Simulation summary

Task: estimate the r²SCAN result for Sr4AlIn3 (Pm) (remark: doubtful: the cell and its end members may not have kept one structure).
Answer: ΔE_mix vs. R-3m SrAl and R-3m SrIn 31.74 meV atom⁻¹